{"formula": "hafnium(IV) silicate", "sg": "I4₁/amd", "case": "Mn-for-Hf substitution, charge -1, spin 2, about C2v symmetry, nucleus: Hf with 8 O at 2.01 to 2.28 Å, 3.64 Å from the atom with the most spin, mean of 2 alike", "xc": "HSE06 hybrid DFT", "remark": "hardly checked against measurements for such a metal; the isotropic part lacks core polarization", "principal ¹⁷⁷Hf hyperfine value (smallest in size) [MHz]": 0.45, "principal ¹⁷⁷Hf hyperfine value (middle in size) [MHz]": 0.54, "principal ¹⁷⁷Hf hyperfine value (largest in size) [MHz]": 0.86}
{"formula": "monoclinic hafnium(IV) oxide", "sg": "P2₁/c", "case": "defect pair of a vacant O site and a Zr-for-Hf substitution, charge +1, spin 1/2, on the O site with 3 Hf at a mean 2.08 Å, about C1 symmetry, nucleus: Hf with 6 O at 2.03 to 2.16 Å, 4.1 Å from the atom with the most spin", "xc": "HSE06 hybrid DFT", "remark": "the isotropic part lacks core polarization", "principal ¹⁷⁷Hf hyperfine value (smallest in size) [MHz]": 82.0, "principal ¹⁷⁷Hf hyperfine value (middle in size) [MHz]": 85.4, "principal ¹⁷⁷Hf hyperfine value (largest in size) [MHz]": 108}